{"formula": "single Hf adatom on 1L-MoTe2", "xc": "r2SCAN+rVV10", "remark": "the adatom is metastable, as it's lower once it enters or rearranges the surface", "nearest-neighbor Te distance at the lowest-energy site [angstrom]": 2.75, "zad − z_top(clean) at the lowest-energy site [angstrom]": 1.78, "q_Bader at the most stable adsorption site [e]": 0.88, "absolute Hirshfeld spin moment of the adatom at its most stable site [Bohr magnetons]": 1.99}